First-principles data

| crystal | symmetry | case | method | formation energy [eV per atom] | measured |
|---|---|---|---|---|---|
| Ta3V5O20 | P1 | - | r²SCAN+U | -2.65 | - |
| tetragonal NbMoCH | P4/mmm | - | DFT (r2SCAN) | -0.26 | - |
| trigonal Ga6N5 | P3m1 | - | DFT (r2SCAN) | -0.49 | - |
| WC-type NbN | P-6m2 | - | DFT (r2SCAN) | -1.33 | NbN (phase not stated): formation enthalpy = -59 kcal/mol (298 K) |
| orthorhombic GaGeSiP | Pmn2_1 | - | r²SCAN+rVV10 | -0.24 | - |
| triclinic HgReO4 | P-1 | - | r²SCAN+rVV10 | -1.42 | - |
| tetragonal Sr2CoO2I2 | I4/mmm | - | r²SCAN+U+rVV10 | -2.10 | - |
| triclinic YIr4Sn3Sb9 | P1 | - | DFT (r2SCAN) | -0.43 | - |
| orthorhombic Pt3Ge2 | Pnma | - | DFT (r2SCAN) | -0.44 | - |
| Ba8PtHf7O24 | C2/m | no spin | r²SCAN+rVV10 | -3.46 | - |
| orthorhombic La2Ta3O8S2 | Pnnm | - | DFT (r2SCAN) | -3.10 | - |
| monoclinic NaCa2Ta2NbN6 | C2/m | - | DFT (r2SCAN) | -1.30 | - |
| orthorhombic La6TiRu2N9 | Immm | - | DFT (r2SCAN) | -1.27 | - |
| MgSn6Ge7Te14 | R3 | - | r²SCAN+rVV10 | -0.19 | - |
| orthorhombic NaLi2Ba3Ag2Po2Te6 | Cmm2 | - | r²SCAN+rVV10 | -1.13 | - |
| rhombohedral LiBaInTe2 | R3m | - | DFT (r2SCAN) | -1.19 | - |